Calculated properties

Cl on O's site next to a vacancy of O in monoclinic ZrO2 (space group P21/c) (charge +2, spin 1/2, on the O site with 3 Zr at a mean 2.09 Å and the O site with 3 Zr at a mean 2.09 Å, about C1 symmetry, nucleus: Zr with 5 O at 2.02 to 2.14 Å and 1 Cl at 2.43 Å, 3.61 Å from the atom with the most spin) was studied in PBEsol on HSE06 geometries (remark: hardly checked against measurements for such a metal; much of the isotropic part may be the PAW potential's error; the isotropic part is numerically unsure by about 3 MHz; the orbital term is left out, and may be large; the isotropic part lacks core polarization), where its ⁹¹Zr isotropic hyperfine coupling constant equals -7.14 MHz.